DFT results

formula & space group & case & method & remark & result \\
\hline
cubic V$_{3}$Si & - & +1% uniaxial strain along [110] & CHGNet 0.3.0 (machine-learned potential) & - & E$_{strained}$ − E$_{unstrained}$ 0.491 meV atom⁻¹; axial stress under uniaxial loading (tensile positive) 1.385 GPa \\
Cs3MoO3Cl3 & R3 & - & DFT-PBEsol & doubtful & hole conductivity effective mass (directional harmonic mean) 3.342 m₀ \\